Computed values

TiN(111), with a full layer of O in the places of the next N, and H on one O in three, band of the symmetric Si-C stretch of CH3 bonded to Si (one mode per cell) at the reacting site after the step O-H* + SiMe3(NMe2) → O-SiMe3* + HNMe2, 0.9 nm² cell by rev-vdW-DF2 (remark: an idealized termination; the product may have lower forms) → d_avg of the bonds involved in the stretching mode 1.873 Å
amorphous Al2O3 with 7.2 OH groups/nm², O atom (bonded to C and Hf; O-C 1.40 Å, O-Hf 1.93 Å) of intact adsorbed Hf(OiPr)4, 0.45 nm⁻² coverage by r2SCAN+rVV10 (remark: one small patch, and a learned potential made the glass; the surface is metastable, as it has a lower form) → z coordinate relative to the highest non-hydrogen atom of the slab without adsorbate 2.3 Å
Al(CH3)2Cl + CH3CH2OH → Al(CH3CH2O)(CH3)Cl + CH4 (gas-phase protonolysis) by r2SCAN-D4//ωB97X-D3(BJ) (remark: the same calculation in ωB97M-V missed its lab check on activation energies) → singlet TS enthalpy relative to isolated reactants (T = 298 K) -43.9 kJ mol⁻¹
antipolar Pbca phase of Hf0.25Zr0.75O2 with Ga substituted on 6.25% of the cation sites and 1.56% of the O sites vacant for charge compensation, zero stress, one Zr23Hf7Ga2O63 special quasirandom structure (SQS) by r²SCAN (remark: not checked against measurements) → ΔE relative to the polar Pca2_1 phase 5.4 meV per formula unit
amorphous In-Zn mixed oxide with a molar In-to-Zn ratio of 2:1, O atom (bonded to 2 In and 1 Zn; 3.42 Å from the defect) at interstitial H (charge -1; as a hydroxyl; nearest metals Zn at 2.2 Å, In at 2.3 Å, In at 2.4 Å, In at 2.6 Å and Zn at 2.7 Å) by r²SCAN (remark: not checked against measurements; a learned potential made the glass; it may ionize in a larger cell; metals trap two of the electrons, and in HSE06 such forms are almost never as stable as charge +1; includes a lasting rearrangement of the glass; without the cell's charged background, about 0.2 eV higher per unit of positive charge; with the core hole its sign may differ) → initial-state chemical shift of the O 1s binding energy from its mean in the defect-free film -0.27 eV, defect-induced initial-state shift in the O 1s binding energy of the same atom 0.12 eV
interstitial C defect in the near-interface region of an Al2O3/4H-SiC(0001) stack, 0.7 Å into the amorphous Al2O3 from interface 1, the Si face, (0001), of 4H-SiC against Al2O3, bonded to 1 C + 3 Si at charge +2, bonded to 4 Si at charge -2 by r²SCAN (remark: one site in one model; includes a wider rearrangement of the stack; the defect moves or rebonds away from this site; its depth differs with its charge; the same calculation in HSE06 missed its lab check) → defect effective U parameter centered on charge state +1 -1.57 eV
perovskite CaTiO3/CaHfO3 (111) superlattice, 2+2 cation planes per period, relaxed, P1c1, axes of the pseudocubic cell with a ≤ b ≤ c by PBEsol on r2SCAN+rVV10 geometries (remark: not checked against measurements) → mean Born dynamical charge of calcium in the a direction 2.39 e, average Born dynamical charge of Ca along b 2.44 e, mean Ca Born charge Z* parallel to the c axis 2.44 e, mean Born dynamical charge of titanium in the a direction 6.40 e, average Born dynamical charge of Ti along b 6.37 e, mean Ti Born charge Z* parallel to the c axis 6.37 e
hydroxylated wurtzite ZnO(0001), with 5.6 bridging OH per nm², recoil ejection of OH from the surface, kick along the outward normal to the group OH as a whole, which has 3 O-Zn bonds to the surface and whose O lies 0.96 Å below the highest atom, 1.08 nm² cell at 0 K, one trajectory after a recoil of 4.499 eV by r2SCAN molecular dynamics → force on OH at 7.74 fs (positive back toward the surface) 2.06 eV/Å, force on OH at 16.45 fs (positive back toward the surface) 1.99 eV/Å, force on OH at 25.45 fs (positive back toward the surface) 1.39 eV/Å, force on OH at 37.45 fs (positive back toward the surface) 0.96 eV/Å, force on OH at 50.95 fs (positive back toward the surface) 0.45 eV/Å
zinc-blende gallium monophosphide in F-43m, cubic, Ga-site Cr, charge 0, spin 3/2, about C3v symmetry, nucleus: Ga with 4 P at 2.36 to 2.38 Å, 3.83 Å from the atom with the most spin, mean of 6 alike by r2SCAN on HSE06 geometries → site spin magnetisation (Voronoi-cell integration) 0.009 electrons
K atom dissolved interstitially in amorphous W2C, initial guess: largest voids, structure relaxed, mean across sites by r²SCAN (remark: a learned potential made the glass) → Bader charge of K at the saddle point of the lowest-barrier hop 0.51 e, atomic volume of K from Bader analysis, saddle point of the easiest hop 12.6 Å^3, atomic magnetic moment of K at the saddle of the minimum-barrier hop 0 μB, distance from K to its nearest atom at the easiest hop's saddle 2.38 Å
InAl3As4 in P-43m, cubic, In-site Pb, atomically ordered alloy by HSE06 (remark: spin-orbit coupling matters here, and is left out; this method missed its lab check) → (+/0) level relative to the valence band maximum 1.52 eV, (+/0) level's depth below the conduction band minimum 0.63 eV, (0/-) level relative to the valence band maximum 1.88 eV, (0/-) level's depth below the conduction band minimum 0.27 eV
interstitial O in non-crystalline In-Zn oxide of metal ratio In:Zn = 1:2, per-site values, averaged by HISS (remark: a learned potential made the glass; not checked against measurements; it may sooner change its charge at some sites; a lower hop is often missed) → lowest single-hop barrier (charge -2, the spare oxide ion moves on) 0.88 eV
[Cu(C6H5O)(H2O)5]⁺ + e⁻ ⇌ [Cu(C6H5O)(H2O)] + 4 H2O couple in water, ligand, in any protonation state: phenolate by ωB97M-V/SMD//B3LYP-D4 with no outer waters and a literature proton hydration energy (remark: this method missed its lab check; the method's mean absolute error on like measurements is 0.49 V) → standard electrode potential relative to the standard hydrogen electrode (SHE) 0.65 V
gas-phase protolysis Ru(acac)2(CO)2 + HCl → Ru(acac)Cl(CO)2 + Hacac, Hacac: acetylacetone (enol), acac: acetylacetonate by ωB97M-V//ωB97X-D3(BJ) (ωB97X-V for some structures) → κ_Eck at 100 °C for the highest-lying TS 1, κ_Eck at 200 °C for the highest-lying TS 1, κ_Eck at 300 °C for the highest-lying TS 1, κ_Eck at 400 °C for the highest-lying TS 1
gaseous ZrEtCl2, name: dichloro(ethyl)zirconium by G0W0@ωB97X-D3(BJ)//ωB97X-D3(BJ) (remark: not checked against measurements) → EB of occupied level 13 (numbered from the HOMO, degenerate levels grouped) 24.7 eV, EB of occupied level 14 (numbered from the HOMO, degenerate levels grouped) 36.3 eV, EB of occupied level 15 (numbered from the HOMO, degenerate levels grouped) 37.3 eV
amorphous In-Ga mixed oxide with a molar In-to-Ga ratio of 1:5, Ga atom (neighbours O at 1.79, 1.83, 1.85 and 1.90 Å; nearest metal Ga at 2.89 Å; 3.77 Å from the defect) at an O vacancy holding one H (charge 0; as H on metal; the missing O was bonded to 1 In and 2 Ga; nearest metals Ga at 1.7 Å, In at 1.9 Å, Ga at 2.3 Å, Ga at 3.3 Å and In at 3.4 Å) by HSE06 on r2SCAN geometries (remark: not checked against measurements; a learned potential made the glass; this method's Ga and In couplings were 30 to 70% too small in two measured radicals; the isotropic part lacks core polarization; this form is never the stable one in HSE06) → ⁶⁹Ga Fermi-contact hyperfine constant 72.1 MHz, ⁶⁹Ga principal HFCC (smallest in magnitude) 68.6 MHz, intermediate-magnitude principal value of the ⁶⁹Ga hyperfine tensor 69.5 MHz, gallium-69 principal hyperfine parameter A of largest magnitude 78.2 MHz